Crystal  Space group  System  Functional  Remark  Result  experiment
MnFe4Ni  Amm2  (010) surface, 7.1 Å film  DFT-LDA  -  DOS near E_F (about ±0.2 eV) 1.404 states/eV per atom; spin polarization ratio near the Fermi energy -21.29 %; maximum site-projected spin moment 3.886 Bohr magnetons  -
K2Cu3Ge5O14  P-1  neutral O vacancy defect (Vac_O) (site 6 of 7), 48-atom cell, from the pure elements  r2SCAN meta-GGA  -  formation energy E_f 3.32 eV  -
FeCo6Pd  P3m1  (11-20) face, 5.0 Å film  HSE12  doubtful: it includes the strain energy of another functional's geometry  surface energy 1.51 J/m²  -
La2ZnSi  P21/m  -  MACE-MPA-0 (machine-learned potential)  -  VRH shear modulus G 19.86 GPa; VRH Young's modulus 51.82 GPa; Poisson's ratio ν_H in the Hill approximation 0.304; longitudinal acoustic velocity (polycrystalline average) 3.491 km s⁻¹; transverse acoustic velocity v_T in polycrystalline form 1.851 km s⁻¹; Debye temperature from elastic wave velocities 206.4 K  -
Y2CdGe2  P4/mbm  -  optB88-vdW  -  DOS near E_F (about ±0.4 eV) 0.319 states/eV per atom  -
Cu3Sn  P63/mmc  -  r2SCAN meta-GGA  -  ΔE_f 0.03 eV/atom  Cu3Sn (ε): formation enthalpy = -31 kJ/mol (298 K)
BaAuSn3  I4mm  (100) surface, 10.0 Å film  mBEEF  -  calculated band gap E_g 0.00 eV  -
Ca2Ag6Zn  P-3m1  (10-10) surface, 10.1 Å film  r2SCAN meta-GGA  -  nearest-neighbor distance averaged over all atoms 2.741 Å; film thickness (nucleus to nucleus) 8.507 Å; minimum nearest-neighbour distance 2.574 Å  -